Simulation summary

In the lab, CsF (Fm-3m) shows a band gap of 10.0 eV. We ran PBE+SOC on CsF [P6₃/mmc, no. 194] and found that its calculated band gap is 4.76 eV.
We ran DFT (PBEsol) on CoNiF₄ [P2₁/c, no. 14] and found that its lattice constant a is 5.567 Å, its lattice constant b is 4.641 Å, its lattice constant c is 5.574 Å, its density is 4.836 g/cm³, its mean distance to the nearest neighbour is 1.986 Å and its β of the conventional cell is 112.6 °.
When PtPd₂NiSi₄ [P4mm, no. 99] ((001)-plane biaxial strain: -3.6%) is calculated with DFT (PBEsol), the strain normal to the (001) plane is 3.483 %.
We ran r2SCAN meta-GGA on a two-dimensional crystal of HfSSe (in-plane εxx = εyy = +2%) (remark: doubtful) and found that its ionization potential is 6.30 eV.
We ran RPBE+D3 on Li₂AuAgSn₂ [P6̄m2, no. 187] and found that its volume is 19.9 Å³/atom.
We ran DFT-LDA on MoSTe [R3m, no. 160] and found that its elastic constant C33 is 75.76 GPa, its elastic constant C44 is 25.73 GPa and its Poisson's ratio (Hill average) is 0.236.
We ran DFT (PBEsol) on Hf2ZrNbO8 [Amm2] (-0.5% biaxial strain in the (010) plane) and found that its lattice constant a is 3.538 Å, its lattice constant b is 7.141 Å, its lattice constant c is 10.15 Å, its density is 8.661 g/cm³, its mean distance to the nearest neighbour is 2.052 Å and its shortest distance from Nb to its first shell of neighbours is 2.016 Å.
We ran DFT (PBE) on BaCaRu₂O₆ [Amm2, no. 38] and found that its formation energy is -1.75 eV/atom.